Calculated properties

formula & symmetry & case & theory & result \\
\hline
rhombohedral V$_{2}$MoSi$_{5}$C$_{8}$ & No. 160 & - & r²SCAN & average volume per atom 11.0 Å3/atom \\
orthorhombic LaBiIn$_{2}$O$_{6}$ & No. 31 & biaxial ε$_{∥}$ = +1%, (010) plane & PBEsol & maximum first-shell bond length around oxygen 2.546 Å; strain component in the direction normal to (010) -1.016 % \\